When ordered CaPb2Te1.5Se1.5 in Pmmn (2:2 superlattice) is calculated with r²SCAN, the reciprocal of the direction-averaged inverse hole effective mass is 0.206 m₀.
When ordered BaZr0.5Ti0.5O3 in P4/mmm (1:1 superlattice) is calculated with r²SCAN (remark: doubtful), the reciprocal of the direction-averaged inverse hole effective mass is 1.299 m₀.
We ran PBEsol on BiNbO4 in P2/c and found that its reciprocal of the direction-averaged inverse hole effective mass is 0.887 m₀.
When Sn3Pb3Se2Te4 in Pm is calculated with mBJ (remark: doubtful), the reciprocal of the direction-averaged inverse hole effective mass is 0.094 m₀.
When Cu2AlGaO4 in P2/m (1 + 1 superlattice) is calculated with PBEsol (remark: doubtful), the reciprocal of the direction-averaged inverse hole effective mass is 1.099 m₀.
When NiPtO4 in P-3m1 (2 + 2 superlattice) is calculated with EV93, the reciprocal of the direction-averaged inverse hole effective mass is 2.467 m₀.
When ordered Mg0.5Zn0.5S0.25Se0.75 in Cm is calculated with r²SCAN, the reciprocal of the direction-averaged inverse hole effective mass is 0.415 m₀.
When Ir2TeSeF2 in P3m1 (1 + 1 superlattice) is calculated with rev-vdW-DF2, the reciprocal of the direction-averaged inverse hole effective mass is 0.525 m₀.
When AgGa3AsPSe2 in Pm (2:2 superlattice) is calculated with HLE16 (remark: doubtful), the reciprocal of the direction-averaged inverse hole effective mass is 0.374 m₀.
We ran TM on Pb3SnSe2Te2 in Cm (remark: doubtful) and found that its reciprocal of the direction-averaged inverse hole effective mass is 0.173 m₀.
We ran GLLB-SC on 3C-SiC and found that its reciprocal of the direction-averaged inverse hole effective mass is 0.509 m₀. In experiments on SiC (F-43m), the hole mass is 0.45 m_e (3C).
When ordered Al0.5Ga0.5N in P3m1 (3:3 superlattice) is calculated with PBEsol, the reciprocal of the direction-averaged inverse hole effective mass is 0.666 m₀, the G_H is 113.4 GPa, the polycrystalline Young's modulus (Hill) is 285.1 GPa, the Poisson's ratio (Hill) is 0.257, the calculated Vickers hardness (empirical relation) is 17.12 GPa and the polycrystalline longitudinal sound velocity is 8.551 km s⁻¹.